## V3Cr2B12 (R-3m)
r²SCAN results
D$_{calc}$: 4.69 g cm⁻³
atomisation energy per atom: 6.12 eV atom⁻¹
N(E$_{F}$): 0.082 per eV per atom

## TlAu4I5 (Cmm2)
r2SCAN+rVV10 results
D$_{calc}$: 8.16 g cm⁻³
energy above the lowest-energy combination of other phases: 33 meV atom⁻¹
atomisation energy per atom: 2.63 eV atom⁻¹

## Hf3Ni4Si4 (Immm)
PBE results
bulk elastic modulus: 176 GPa

## ZrNbI5 (P1)
r2SCAN+D4 results
D$_{calc}$: 5.61 g cm⁻³
energy above the lowest-energy combination of other phases: 50 meV atom⁻¹
N(E$_{F}$): 0.00 per eV per atom

## Ag1 Na3 S2 (Ibam, no. 72), gap: HSE06, wavelength: 2000, thickness: 500
r2SCAN+rVV10 with independent particles and HSE06's gap, where absorption reaches 1 per μm results
remark: by direct transitions alone, 0.50 eV above the indirect gap
E(α = 1 μm⁻¹): 3.80 eV

## At6 Cs2 Te1 (Fm$\bar{3}$m, no. 225)
r2SCAN+rVV10 results
D$_{calc}$: 6.43 g cm⁻³
energy above the lowest-energy combination of other phases: -42 meV atom⁻¹

## vanadium antimonate (P2$_{1}$/m, no. 11)
r2SCAN+rVV10 results
D$_{calc}$: 4.30 g cm⁻³
atomisation energy per atom: 5.28 eV atom⁻¹
measured: VSbO4 (P42/mnm): density = 5980 kg/m³

## Ta2NiB2H (P4/mbm)
r²SCAN results
G-modulus: 146 GPa
modulus of elasticity: 373 GPa